Computed values

[DFT-PBEsol] BaHBrCl (space group Pm), under biaxial strain of -1% in the (001) plane (remark: without LO-TO splitting): maximum zone-center phonon frequency (no LO-TO splitting) = 4127 cm-1
[DFT-HSE06] cubic AlNaCs₂F₆, under biaxial strain of -1% in the (001) plane (remark: without LO-TO splitting): maximum zone-center phonon frequency (no LO-TO splitting) = 527 cm-1